First-principles data

With r²SCAN+SOC, we obtain for a substitutional Si impurity at the Al site (Si_Al) in Al2Au8Mg in P-1 (1 in every 6 substituted) (remark: doubtful: it includes the strain energy of another functional's geometry) a substitution energy E_sub of 1.46 eV. Calculations on a substitutional Hg impurity at the Cu site (Hg_Cu) in copper(I) tetracyanoborate in P-43m (1 in every 4 substituted) with GGA-PBEsol yield a total magnetization of the cell of 0.999 μ_B and a max. atomic spin moment ms of 0.445 μ_B. Calculations on PdYAs(11-20) in P6_3mc (4.3 Å slab) with TASK yield an ionization energy of 4.14 eV. With r²SCAN, we obtain for RhLa6P2S3 in C2/m a DOS near EF (about ±0.4 eV) of 0.484 states/eV per atom. With GGA-PBEsol, we obtain for Pu4S3OF4 in I-42m a maximum phonon frequency at Γ (simulation cell) of 371.2 cm⁻¹. With GGA-PBEsol, we obtain for a neutral P vacancy in CsNa2P in Pmmn (32-atom cell, from the pure elements) a defect formation enthalpy ΔHf of 2.29 eV. With r²SCANh, we obtain for GaAl3Hg2Se4Te4 in C2 a computed electronic band gap of 1.68 eV. Calculations on InNiO3 in Pnma with r²SCAN+rVV10 yield an E_form of -1.48 eV atom⁻¹. With optB88-vdW, we obtain for VHf6CN6 in I4/mmm a DOS near EF (about ±0.4 eV) of 0.384 states/eV per atom. With GGA-PBEsol, we obtain for YZrZn in Cmcm a DOS near EF (about ±0.4 eV) of 0.824 states/eV per atom. Calculations on Sn3Cu2Ag in R-3c with HSE yield a computed electronic band gap of 0.00 eV. Calculations on a two-dimensional structure of MoWSTe3 in P2_1/m (1 monolayer) with mTASK (remark: doubtful) yield an ionization energy of 5.03 eV. With PET-OMat-S (machine-learned potential), we obtain for BiLa4SbAsTe in P-1 an E_form of -1.39 eV atom⁻¹. Calculations on a neutral S-site vacancy (V_S) (site 3 of 3) in AlCoGd3S7 in P6_3 (24-site supercell) with PBEsol+DMFT yield a largest local d moment surviving at long times in the paramagnet of 1.694 μ_B and an instantaneous d-shell moment (maximum over sites) of 1.862 μ_B. With HSE, we obtain for ZnFe4W in F-43m a DOS near EF (about ±0.4 eV) of 0.416 states/eV per atom, a degree of spin polarisation around EF of 5.38 % and a max. atomic spin moment ms of 2.753 μ_B. With r²SCAN, we obtain for In2Bi2Sb2Te9 in Cm (remark: doubtful: it includes the strain energy of another functional's geometry) an E_form of -0.25 eV atom⁻¹.